Formula  Space group  Theory  Cell volume per atom [Å3/atom]
Cd6S2SeTe3  P3m1  r2SCAN+D3(BJ)  30.2
KAgCdSeS  P-1  PET-MAD-S 1.6 (machine-learned potential)  27.9